Calculated properties

Formula  Symmetry  Case  Method  Remark  Result
LiMgCl$_{2}$Br  P2$_{1}$/m  -  AM05  -  theoretical smallest direct gap 4.959 eV
Ba7F12Cl2  P-6  neutral F vacancy (next to 4 Ba and 5 F), 42-atom cell  r2SCAN+D3(BJ)-ATM  -  net magnetic moment of the simulation cell (spin only) 1 Bohr magnetons; maximum site-projected spin moment 0.045 Bohr magnetons
Cd$_{4}$AsSe$_{2}$I  I$\bar{4}$2m  -  DFT (LDA)  doubtful: it includes the strain energy of another functional's geometry  E$_{form}$ -0.42 eV/atom
(100)-oriented CaRh$_{2}$GeP surface  I4mm  8.0 Å film  r2SCAN+D3(BJ)  -  DOS near E$_{F}$ (about ±0.2 eV) 0.578 states/eV per atom
MgLaPt  P4/nmm  (100) surface, 8.4 Å film  DFT (PBEsol)  -  work function φ 3.18 eV
(010)-oriented B$_{5}$PAs$_{2}$Sb$_{2}$ surface  Imm2  6.9 Å film  PET-OMat-S (machine-learned potential)  -  surface formation energy 1.29 J/m²
WPd$_{12}$Sn$_{3}$ intermetallic  P4/mmm  neutral Pd vacancy (VPd) (site 3 of 5), 32-atom cell, from the pure elements  DFT (PBEsol)  -  defect formation enthalpy ΔH$_{f}$ 1.42 eV
Nb4CrSi3  I4/mcm  -  HISS  -  theoretical energy band gap 0.00 eV